Simulation summary

* RbK2Cu3Cl6 (C2/m): HSE06 (remark: doubtful: it includes the strain energy of another functional's geometry) energy of mixing from KCuCl2 and RbCuCl2 in the R-3m structure 0.162 meV/atom